Computed values

[HISS] P_Si–H near the SiO2-on-Si(001) interface, model 3, in the silicon, 0.3 Å away from interface 1 (remark: one site in one model; the passivant doesn't stay bonded at the defect; not checked against measurements): E_b(H) at constant q = 0 (vs. free H atom, E_b > 0 means bound) = 4.09 eV, E_b vs. free H atom (E_F = E_V of Si, positive if bound) = 2.73 eV, BE relative to gas-phase atomic H (E_F = (E_C + E_V)/2 of Si, positive = favorable binding) = 3.43 eV, energy required to remove H as a free atom with E_F at the bottom of the Si conduction band = 4.09 eV
[hybrid DFT (HSE06)] C_O-H complex near the a-HfO2/a-InGaZnO4 interface, within non-crystalline InGaZnO4, 3.1 Å from interface no. 1 (remark: one site in one model; includes a wider rearrangement of the stack; an unsure charge correction; the passivant doesn't stay bonded at the defect; its depth differs with its charge; not checked against measurements): E_b(H) at constant q = +6 (vs. free H atom, E_b > 0 means bound) = -0.31 eV, E_b(H) at E_F = E_V of a-InGaZnO4 (vs. free H atom, E_b > 0 means bound) = 5.88 eV, energy required to remove the H atom to a free atom, with the Fermi level at midgap of amorphous InGaZnO4 = 4.57 eV, binding energy of H relative to a free H atom (positive if bound), Fermi level at the CBM of amorphous InGaZnO4 = 3.26 eV